DFT results

According to SCAN, Zr5Pt3 (P-4m2) (remark: doubtful: it includes the strain energy of another functional's geometry) has an E_f of -0.9 eV atom⁻¹.
At the optB86b-vdW level, Li2BeSiSe4 (I-4) (remark: doubtful: it includes the strain energy of another functional's geometry) shows an E_f of -0.9 eV atom⁻¹.
According to GAM, In6Ga4AsP5Sb4 (C2) has an E_f of -0.1 eV atom⁻¹.
According to MACE-MPA-0 (machine-learned potential), a 2D form of InGa2V3C3Ge3 has an E_f of 0.3 eV atom⁻¹.